First-principles data

crystal, space group, functional, result
Y4SnSbN, "Cmcm, #63", r2SCAN+rVV10, electronic density of states N(EF) with SO coupling 0.44 per eV per atom
HfTiNi4Al2, "P4/mmm, #123", r²SCAN, electronic density of states N(EF) with SO coupling 0.69 per eV per atom; SOC-corrected cohesive energy 5.15 eV/atom
Fe2RhIr3, "Cmcm, #63", r²SCAN, electronic density of states N(EF) with SO coupling 0.60 per eV per atom; SOC-corrected cohesive energy 5.73 eV/atom
La2Pd3PtZn4, "P-4m2, #115", r²SCAN, electronic density of states N(EF) with SO coupling 0.48 per eV per atom
BaCaAu2, P63/mmc, r²SCAN, electronic density of states N(EF) with SO coupling 0.45 per eV per atom
SnNb2Te4, P21/c, r2SCAN+rVV10, electronic density of states N(EF) with SO coupling 0.03 per eV per atom
Os4Al13, "C2/m, #12", r²SCAN, electronic density of states N(EF) with SO coupling 0.26 per eV per atom; SOC-corrected cohesive energy 5.07 eV/atom
Ta8Sn, "I4/mmm, #139", r²SCAN, electronic density of states N(EF) with SO coupling 1.03 per eV per atom